formula; space group; case; functional; remark; result
orthorhombic ordered SnS0.75Se0.25; Amm2; on the lattice of Pb4S3Se; r²SCAN+rVV10; -; "⟨d_NN⟩ 2.589 angstrom; mean Sn-site bond distance (CN = 5) 2.924 angstrom"
PbZrO3; Amm2; +1.5% uniaxial strain along [001], other dimensions held; HSE06; -; "calculated E_g^dir 4.050 eV; hole eff. mass (directional harmonic avg.) 0.584 m₀; energy relative to the unstrained structure 1.790 meV/atom; σ (uniaxial, tension positive) 2.551 GPa"
orthorhombic ordered Sn0.5Si0.5C3; Amm2; -1% uniaxial strain along [010]; r²SCAN+rVV10; -; "lattice parameter a 2.528 angstrom; b lattice parameter 7.238 angstrom; length of lattice vector c 13.67 angstrom; density 2.905 g cm⁻³; ⟨d_NN⟩ 1.542 angstrom; smallest first-neighbour distance of tin 2.213 angstrom"
monoclinic Cu2HgPbSe2Te2; C2; -3% uniaxial strain along [001]; r2SCAN; -; "longest Te–X distance (X = first-shell neighbor) 2.916 angstrom; mean lateral strain ε_lat 1.230 %"
monoclinic Au2HgSiSTe3; Cm; -; TASK; -; electron band mass 0.26 m₀
orthorhombic Hf3SiO; Cmcm; at 6 GPa; r2SCAN; -; "longest Si–X distance (X = first-shell neighbor) 2.763 angstrom; volume change -3.140 %"
trigonal Hf2PtS4Te2; P3m1; -; vdW-DF-C09; doubtful: it includes the strain energy of another functional's geometry; ΔH_f -1.2 eV atom⁻¹
tetragonal Dy4SiSe3; I4/mmm; -; HLE17; -; total magnetic moment per atom 2.2 μ_B/atom